DFT results

Crystal & Space group & System & Functional & Remark & Result \\
\hline
NbPt & P4/mmm, No. 123 & Mn dopant on a Nb site, 1 in 16 & DFT (PBEsol) & - & ΔE_sub 0.96 eV \\
Sc5PtIn4 & P4/mmm, No. 123 & - & PET-OMat-S (machine-learned potential) & without LO-TO splitting & highest optical phonon frequency at Γ 247 cm^-1 \\
Ta3W3Mo & R3m & neutral Mo vacancy, 28-atom cell, from the pure elements & DFT (PBEsol) & - & E_form 4.91 eV \\
La2Pd4ZnAl3 & C222 & - & mBEEF & - & near-Fermi-level density of states (DOS, window half-width ≈ 0.4 eV) 0.654 states/eV per atom \\
MoCo3Al2 & P4/mmm, No. 123 & In dopant on an Al site, 25% In & DFT (r2SCAN) & - & near-Fermi-level density of states (DOS, window half-width ≈ 0.4 eV) 0.596 states/eV per atom \\
Ni5AlSe2 & I4/mmm & sheet, 3 layers & r²SCAN+rVV10 & - & E_vac − E_F 4.95 eV \\
HfNb2P & Cmcm & (010) surface, 14.7 Å film & TM & - & near-Fermi-level density of states (DOS, window half-width ≈ 0.2 eV) 0.685 states/eV per atom \\
SrMg2ScAu4 & R-3m, No. 166 & neutral Sc-on-Au antisite (4-fold site), 32-atom cell & hybrid DFT (HSE06) & - & near-Fermi-level density of states (DOS, window half-width ≈ 0.4 eV) 0.435 states/eV per atom \\
scheelite-type YVO4 & - & Bi dopant on an Y site, 12.5% Bi & hybrid DFT (HSE06) & - & a 5.027 Å; length of lattice vector c 11.26 Å; mean dopant–neighbour distance over the 8 closest atoms 2.429 Å; relative variation of the volume per atom 0.965 % \\
PtAg2Hg2Cu3 & Pmmm, No. 47 & - & AM05 & doubtful: it includes the strain energy of another functional's geometry & ΔH_mix relative to PtHg4Cu3 (Pmmm) and PtAg4Cu3 (Pmmm) -25.49 meV atom⁻¹ \\
Ge3As2P & C2/m, No. 12 & 2D form, 1 layer & rVV10 & - & E_vac − E_VBM 5.49 eV \\
MoSi2 & Pnma & Re substituting for Mo, 25% Re & r²SCAN+SOC & - & near-Fermi-level density of states (DOS, window half-width ≈ 0.4 eV) 0.186 states/eV per atom \\
BiIn3S6 (010) & P2_1/m, No. 11 & 3.9 Å film & DFT (r2SCAN) & - & average nearest-neighbor distance 2.450 Å; slab thickness d between the centres of the outermost atoms 4.122 Å; closest atom–atom distance 2.341 Å \\
ordered CoGa0.8Al0.2 (101) & P4/mmm, No. 123 & 11.1 Å film & DFT (PBEsol) & - & E_vac − E_F 4.21 eV \\
Na2MgH4Se2O10 & P-1 & Ca substituting for Na, 1 in 4 & DFT (PBEsol) & - & total magnetization of the cell 1 μ_B; maximum site-projected spin moment 0.332 μ_B \\
Ca2IrSi & R3m, No. 160 & neutral vacancy on the Ca sublattice (site 2 of 2), 28-atom cell & DFT (r2SCAN) & - & near-Fermi-level density of states (DOS, window half-width ≈ 0.4 eV) 0.694 states/eV per atom \\